r2SCAN with HSE06 band edges gives Er on Pb's site in PbZrO3 [Pbam] (on the 4h site with 8 O neighbours at a mean 2.73 Å, in the growth that favours it most, with chemical potentials relative to the elements of -6 eV for Er and 0 eV for Pb) (remark: the guest's 4f shell is frozen; not checked against measurements) a defect formation energy at the valence band maximum (q = +1) of -1.49 eV, a defect formation energy at the valence band maximum (q = 0) of 2.31 eV, a defect formation energy at the valence band maximum (q = -1) of 5.55 eV and an E_form (EF at midgap) of 0.44 eV.

HSE06 predicts that an O atom (bonded to 2 Ga at 1.79 to 1.93 Å and 1 In at 2.15 Å; 4.6 Å from the defect's centre; 4.6 Å into the amorphous InGa3Zn2O8 from the interface) at an O vacancy (charge 0; 6.5 Å into the amorphous InGa3Zn2O8 from the interface) in a stack of amorphous Al2O3 film on amorphous InGa3Zn2O8 (remark: one small model of the interface) has a q_O (IAO, ground state) of -0.82 e.

r2SCAN on HSE06 geometries predicts that the complex formed by a Cu interstitial defect and a La dopant on a Hf site (Cu_i–La_Hf) in monoclinic HfO2 [P2_1/c, #14] (charge -1, spin 1/2, about C1 symmetry, nucleus: O with 1 Cu at 1.94 Å, 2 Hf at 2.09 to 2.10 Å and 1 La at 2.42 Å, 1.94 Å from the atom with the most spin) (remark: this charge is never the stable one; in a test radical the isotropic part was over 25% off the all-electron value) has a ¹⁷O Fermi contact term of -33.4 MHz and a uniaxial hyperfine constant b of the oxygen-17 nucleus (A∥ = a + 2b) of -13.7 MHz.

HSE06 predicts that Al on Ga's site next to Mn on Ga's site in wurtzite GaN [P63mc] (charge 0, spin 2, about Cs symmetry, nucleus: N with 1 Al at 1.87 Å, 2 Ga at 1.94 Å and 1 Mn at 2.02 Å, 2.02 Å from the atom with the most spin) has a PAW-sphere p spin population of the atom of 0.023 electrons.

r²SCAN gives interstitial Mo in amorphous La2Si2O7 (charge +2, mean over cells' lowest sites) (remark: a learned potential made the glass) a Bader effective charge of Mo, positive for electron loss of 1.36 e and a total magnetic moment of 3 μB.

HSE06 gives Ga on Hf's site near the interface of amorphous HfO2 on amorphous InGaZnO4 (2.0 Å into the amorphous HfO2 from interface 2, at a site bonded to 6 O) (remark: one site in one model; a metastable level; involves a charge at which the stack's own anions bond to each other; not converged with the cell's size; this method missed its lab check; includes rebonding) a mass-weighted displacement ΔQ between charge states +1 and 0 of 14.9 amu^½ Å.

rev-vdW-DF2//r2SCAN+rVV10 gives the reaction Y(CH3COO)* + CH3COOH(g) → Y(CH3COO)2* + H* (on O) at a top Y atom (originally bonded to 5 O) on Y2O3 (bixbyite), (111) surface, no adsorbates (1.94 nm² cell) (remark: not checked against measurements; a state may be metastable) a ΔE of ligand uptake of -1.82 eV.

LAK gives Cl on O's site in a stack of monoclinic HfO2(010) between Mo(110) electrodes (9.9 Å from the electrode's outer plane at interface 1, in the monoclinic HfO2, at a site bonded to 3 Hf, 9.4×10¹³ per cm²) (remark: one site in one model; not checked against measurements) a defect formation energy at the electrode Fermi level, referenced to Cl2 and O2 molecules of 5.48 eV.

r²SCAN gives CdSe (cadmium selenide) [F-43m, #216] (in tension along [110], other stresses relaxed) a minimum acoustic wave modulus ρv_min² (17.5% strain in tension) of 1.4 GPa.

r²SCAN gives W on Ga's site with added H near the interface of amorphous SiO2 on amorphous InGaZnO4 (model 2) (1.8 Å into the amorphous InGaZnO4 from interface 1) (remark: one site in one model; one charge is only metastable; the glass itself may hold the carrier; the passivant doesn't stay bonded at the defect; includes a wider rearrangement of the stack; not checked against measurements) a +1/0 CTL referenced to the VBM of amorphous InGaZnO4 of 2.44 eV.

r2SCAN+rVV10//rev-vdW-DF2 predicts that the W(CH3)6* → W(CH3)5* + CH3* step on Si-terminated tetragonal-phase WSi2(112) at a pre-coverage of 14.5 Si nm⁻² (1.24 nm² cell) (remark: the same calculation in rev-vdW-DF2 missed its lab check on clean surfaces' barriers; the search may have missed a lower arrangement of the layer; it binds differently on the clean surface) has a transition-state energy relative to that on the clean surface, both referenced to the gas phase of 0.56 eV.

r2SCAN on r2SCAN+rVV10 geometries gives a Cl atom (bonded to Zr of the surface) of reacted SiMe3Cl (split into C3H9Si (on O) and Cl (on Zr)) on fluorinated monoclinic ZrO2(001) surface with 7.5 bridging F atoms per nm² (coverage 0.93 per nm²) (remark: other products may be lower) a ground-state QTAIM charge of Cl of -0.65 e, a final-state Bader charge of Cl, including the core-hole charge of 0.06 e and a screening electrons gained by the adsorbate with the core hole (Bader count, which overstates charge transfer) of 0.24.

PBEsol gives diffusion of the interstitial N along the Σ5 (210)[001] symmetric tilt grain boundary in CsCl-type RuAl (remark: not checked against measurements) a migration energy barrier in the [001] direction of 0.46 eV, a migration energy barrier in the [1-20] direction of 1.96 eV, a migration barrier along the easiest direction, referenced to bulk of -1.34 eV and a migration barrier in the easiest direction minus the bulk's, plus the segregation energy of -1.50 eV.

HSE06 predicts that the complex formed by a Sc dopant on a Hf site and a N dopant on an O site (ScHf–NO) in ordered Hf0.5Zr0.5O2 [Pc, #7] (an ordered alloy, in its lowest form at each charge) (remark: the supercell may bias an open shell's anisotropy; its two charges lie on unlike sites or axes; a charge isn't stable at this strain; not checked against measurements) has a (+2/+1) charge transition level above the VBM at +2% biaxial strain in the (001) plane of 2.133 eV.

HSE06 gives B on Si's site next to interstitial C in diamond cubic Si [Fd-3m] (net spin 0 μB at charge +1 and 1 μB at charge 0) (remark: one vibration describes it poorly; from an extrapolated curve; such barriers missed their lab check, and real ones can be far lower) an electron capture barrier Eb (classical, CCD, initial charge state q = +1) of 0.50 eV.

rev-vdW-DF2 gives HF adsorbed on Rh(111) precovered with 9.9 F per nm² (1.01 nm² cell) (remark: an adsorbed state may be short-lived) a Bader charge on the adsorbate (net) of 0.06 e, an adsorption-induced work function change of -0.10 eV and a wavenumber of the stiffest harmonic adsorbate mode of 1802 cm-1.

optB88-vdW//rev-vdW-DF2 predicts that CH2CHCH(ads) on (Al,Rh)-terminated RhAl(110) with Al(CH3)(ads) already present at 4.0 nm⁻² (1.01 nm² cell) (remark: the same calculation in rev-vdW-DF2 missed its lab check on clean surfaces) has a ΔE_form (ref. CH4(g) and H2(g)) of 3.32 eV and a coverage-induced change in adsorption energy from the clean surface (positive if weaker) of 0.06 eV.

DD-PBE0 predicts that the chlorine-on-oxygen substitutional defect in amorphous indium-gallium-zinc oxide (In:Ga:Zn molar ratio of 2:1:1) (at an O site originally bonded to In at 2.02 Å, In at 2.06 Å, In at 2.12 Å) (remark: a learned potential made the glass; not checked against measurements; one site in one model) has a Fermi level, counted upwards from the conduction band minimum, at which the ion takes two electrons and parts into a neutral O vacancy and a distant ion (charge +1) of -0.03 eV.

r²SCAN gives an In atom (bonded to 4 O; to 5 O without the defect; 2.32 Å from the defect) at an O vacancy (charge 0; the missing O was bonded to 4 In; nearest metals In at 1.8 Å, In at 1.9 Å, In at 2.3 Å, In at 2.8 Å and Zn at 3.8 Å) in a-InGaZnO (In:Ga:Zn = 3:1:1) (remark: such values missed their lab check, which had only other elements; a learned potential made the glass; the structure isn't a minimum in HSE06; includes a lasting rearrangement of the glass) a ¹¹⁵In C_Q of -296 MHz and a ηQ of 0.09.

rev-vdW-DF2 gives a layer of adsorbed Al(CH3) on the Al/Cu-terminated (001) facet of η2-CuAl (lattice axes ordered b < c < a) (1.23 nm² cell) (remark: not checked against measurements) an E_f per adsorbate at 0.8 nm⁻² (average, referenced to Al(s), CH4(g) and H2(g)) of 0.30 eV, an E_f per adsorbate at 5.7 nm⁻² (average, referenced to Al(s), CH4(g) and H2(g)) of 0.00 eV, an E_f per adsorbate at 8.1 nm⁻² (average, referenced to Al(s), CH4(g) and H2(g)) of 0.02 eV, an E_f per adsorbate at 8.9 nm⁻² (average, referenced to Al(s), CH4(g) and H2(g)) of 0.20 eV, an E_f per adsorbate at 9.7 nm⁻² (average, referenced to Al(s), CH4(g) and H2(g)) of 0.35 eV and an E_f per adsorbate at 10.6 nm⁻² (average, referenced to Al(s), CH4(g) and H2(g)) of 0.49 eV.

r²SCAN predicts that an In atom (with a share of the trapped electrons; neighbours O at 2.10, 2.28 and 2.30 Å; nearest metal Zn at 2.63 Å; 2.08 Å from the defect) at an O vacancy holding one H (charge -1; as H on metal; the missing O was bonded to 2 In and 2 Zn; nearest metals Zn at 1.8 Å, Zn at 2.0 Å, In at 2.1 Å, In at 2.6 Å and Zn at 3.8 Å) in InGaZnO4 in the amorphous phase (remark: not checked against measurements; a learned potential made the glass; it may ionize in a larger cell; metals trap two of the electrons, and in HSE06 such forms are almost never as stable as charge +1; without the cell's charged background, about 0.2 eV higher per unit of positive charge; with the core hole its sign may differ) has an initial-state contribution to the In 1s binding energy shift from the average over In atoms in the defect-free film of -0.10 eV and an initial-state contribution to the In 1s binding energy shift, referenced to the same atom with no defect present of -0.16 eV.

PBE0-D3(BJ)//ωB97X-D3(BJ) gives the gas-phase ion-pair formation e⁻ + CoCp(CO)(SMe2) → Co(CO)(SMe2)⁺ + Cp⁻ + e⁻ (remark: not checked against measurements; a ground state's spin is unsure) a thermochemical threshold Eth(0 K) of 7.01 eV.

r2SCAN+rVV10 gives single Zr atom on freestanding monolayer 1H-WS2 with an O_S substitutional defect in the upper face (where it lands from below) (remark: this method missed its lab check) a z coordinate relative to the sheet's mid-plane of -3.23 Å.

r²SCAN gives Mo at a substitutional site (MoRu) in Ru [P6_3/mmc, #194] (96-site supercell) a μ(Mo) of 0.00 μB.

rev-vdW-DF2 predicts that an ordered monolayer of the carboxylic acid C12H25NO2 (R-COOH → RCOO* + H*, R = 11-aminoundecyl, H* on a surface anion) on bare α-Al2O3(0001) (2.56 molecules per nm², 1 per cell) (remark: this kind of calculation missed its lab check; such tilts were far too large) has an inclination of the molecular tails to the surface normal of 61 degrees.

transition-state theory on HSE06-D3(BJ)//r2SCAN+rVV10 gives the ligand transfer F* + In(CH3)3 → CH3* + InF(CH3)2, which hands CH3 to a top Si atom (originally bonded to 3 O and 1 F) on amorphous SiO2 with 4.1×10¹⁴ F atoms/cm² (1.45 nm² cell) (remark: r2SCAN+rVV10 missed its lab check on barriers; one patch of a glass that a learned potential made; the surface is metastable, as it has a lower form) a log10 of the rate in s⁻¹ at which a free site reacts over the barrier with the gas at 1 Torr, 150 °C of -9.7, a log10 of the rate in s⁻¹ at which a free site reacts over the barrier with the gas at 1 Torr, 250 °C of -7.9, a log10 of the rate in s⁻¹ at which a free site reacts over the barrier with the gas at 1 Torr, 350 °C of -6.7, a log10 of the kinetic constant in s⁻¹ for the adsorbed molecule passing over the barrier at 150 °C of -5.9, a log10 of the kinetic constant in s⁻¹ for the adsorbed molecule passing over the barrier at 250 °C of -2.7 and a log10 of the kinetic constant in s⁻¹ for the adsorbed molecule passing over the barrier at 350 °C of -0.5.

r2SCAN+rVV10 predicts that an O vacancy near the interface of SiO2 deposited on the polar faces of Al0.25Ga0.75N (1.1 Å into the amorphous SiO2 from interface 2, the N face, (000-1), of Al0.25Ga0.75N against SiO2, total charge 0, reaction: Si-Si + a free H atom → Si• + H-Si, or a bridge of H) (remark: one path at one site in one model; not checked against measurements) has a barrier for the forward reaction of 0.40 eV, a barrier height for the reverse reaction of 1.62 eV and a reaction energy of -1.22 eV.

r2SCAN on r2SCAN+rVV10 geometries gives a surface O atom (bonded to 2 Sn, and to Ga of the adsorbate; 0.7 Å below the adsorbate-free surface's top heavy atom; one of 2 alike) beside the adsorbed product of the step O-H* + O-GaEt2* → (O)2GaEt* + C2H6 (earlier: GaEt3 binds at O-H and loses Et as C2H6) on rutile SnO2(110) bearing terminal and bridging OH at 4.7 and 4.7 nm⁻² respectively (coverage 0.78 per nm²) (remark: the product may have lower forms) a ground-state QTAIM charge of O of -1.27 e, a final-state Bader charge of O, including the core-hole charge of -0.79 e and a peak-to-peak variation of the initial-state oxygen 1s shift among like atoms of 0.06 eV.

harmonic transition-state theory on optB88-vdW//rev-vdW-DF2 predicts that the step in which adsorbed Ti(CH3)Cl3 and adsorbed AlH3 react to give adsorbed Ti(CH3)Cl2 and adsorbed AlH3Cl on Al-terminated Al3Ti(110) (remark: the same calculation in rev-vdW-DF2 missed its lab check on barriers) has a log₁₀(k1/s⁻¹), forward step, per site with θ = 1 for each adsorbed reactant, T = 200 °C of 5.5, a log₁₀(k1/s⁻¹), forward step, per site with θ = 1 for each adsorbed reactant, T = 300 °C of 6.8, a log₁₀(k1/s⁻¹), forward step, per site with θ = 1 for each adsorbed reactant, T = 400 °C of 7.8 and a log10(k_rev/s⁻¹) at 300 °C, per site at unit coverages of 8.4.

PBEsol on r2SCAN geometries predicts that Bi migration by the vacancy mechanism in Ni2Al3 [P-3m1] (starting from Bi on Ni's site and a vacancy of Ni, whose lowest pair has Bi moved to Al's site) (remark: not checked against measurements; the host rearranges differently round the pair and the lone vacancy) has a solute–vacancy binding energy (positive = attractive) of 2.00 eV.

HISS gives interstitial H in the Al2O3/Ge(001) interface region (0.3 Å into the Ge from interface 2, the lower (001) face of Ge against Al2O3, bonded to 1 O at charge +1, bonded to 1 O at charge -1) (remark: one site in one model; its rebonding leaves an atom further out short of a bond; the H stays a proton, with its electrons on the stack's own atoms; its depth differs with its charge; the same calculation in HSE06 missed its lab check) a Hubbard U of the defect level, U_eff, with q = 0 as the middle charge state of -3.87 eV.

r2SCAN+rVV10 on rescaled rev-vdW-DF2 geometries predicts that the hexagonal MoSi2(10-11) surface (Si-terminated) containing one S-on-Mo point defect at a depth of 1.7 Å (S relaxes off the site) (remark: the same calculation in rev-vdW-DF2 missed its lab check on pure metals; metastable, as the impurity lies lower away from the site) has an incorporation energy of S in place of Mo (vs. gaseous H2S less H2 for S, crystalline Mo for the removed atom) of 1.46 eV and a segregation energy relative to the equivalent site 4.6 Å below the surface (negative if this site is favored) of -2.89 eV.